| formula | space group | case | theory | remark | result |
|---|---|---|---|---|---|
| polar Pca2₁ phase of HfO2 with 12.5 cat.% Sn | - | fully relaxed, one Hf28Sn4O64 SQS, uniform switching through the tetragonal P4_2/nmc structure | DFT-PBEsol | not checked against measurements; the tetragonal structure is no minimum here, so the path may pass by others | switching barrier 70.3 meV per formula unit; energy of the reversed state relative to the start, with the dopants left in place 0.0 meV per formula unit; spontaneous polarization (half the charge switched along c) 51.0 μC/cm² |
| single Ru atom adsorbed on a pseudomorphic Al single layer on Ru(0001) | - | - | r2SCAN+rVV10 | the added element's arrangement is assumed | distance to the nearest Al atom (at its lowest site) 2.29 Å; height above the clean surface's outermost atom (at its lowest site) 1.64 Å; magnitude of its Hirshfeld spin moment (at its lowest site) 0.00 μB |
| CoSi2 | Fm-3m | fluorite lattice, pulled along [210], free to deform laterally and in shear | DFT-PBEsol | the same calculation in r2SCAN missed its lab check; in r2SCAN an instability sets in before the peak | ideal tensile strength (first peak of the true stress) 32.6 GPa |
| reaction Sn(SiH3)4(g) + e⁻ → Sn(SiH3)3⁻(g) + SiH3(g) | - | - | CCSD(T)//ωB97X-D3(BJ) | not checked against measurements | thermochemical threshold energy at 0 K 0.13 eV |
| gaseous SiS2 | - | name: silicon disulfide | B2GP-PLYP-D3(BJ)//ωB97X-D3(BJ) | not checked against measurements | vertical electron affinity 0.63 eV; adiabatic electron affinity 1.78 eV; anion vertical detachment energy 2.61 eV |
| aqueous complexation reaction [Au(H2O)4]³⁺ + C5H7O2⁻ = [Au(C5H7O2)(H2O)3]²⁺ + H2O | - | ligand, in any protonation state: acetylacetonate | ωB97M-V/SMD//B3LYP-D4 with 12 explicit outer waters plus a DLPNO-CCSD(T) correction found without them | the same calculation in ωB97M-V/SMD missed its lab check; the method's mean absolute error on like measurements is 2.3 log units | log10 of the binding constant at 25 °C 27.8 |
| dissociation of adsorbed AlClF2 into AlF2* and Cl* on Al-terminated Al3Ti(110) | - | - | rev-vdW-DF2 | - | Al-Cl distance in the transition state (breaking bond) 3.02 Å; magnitude of the transition state's imaginary frequency (rigid slab) 81 cm-1; net Bader charge on the adsorbate in the transition state -1.41 e; zero-point correction to the forward barrier -0.01 eV |
| gaseous As(CF3)3 | - | name: tris(trifluoromethyl)arsine | binary-encounter-Bethe (BEB) theory on Hartree-Fock orbitals with an ωB97M-V threshold | not checked against measurements | electron-impact ionization rate coefficient (Maxwellian electrons, kT = 2 eV) 6.5e-17 m³/s; electron-impact ionization rate coefficient (Maxwellian electrons, kT = 3 eV) 7.2e-16 m³/s; electron-impact ionization rate coefficient (Maxwellian electrons, kT = 5 eV) 6.8e-15 m³/s; electron-impact ionization rate coefficient (Maxwellian electrons, kT = 10 eV) 5.4e-14 m³/s |